First-principles data

Within r2SCAN, Pd5PtSn4 (space group Immm, no. 71) is found to have an unscreened Drude ħω_p of 4.50 eV, a lowest of the three principal unscreened plasma energies of 4.09 eV, a lowest plasmon energy ħω_pl of 14.00 eV, a −Re(ε)/Im(ε) at a wavelength of 633 nm of 0.02, an absorptance averaged over the solar spectrum in the opaque limit of 40 % and a visible light transmittance of a 10 nm film of 25 %.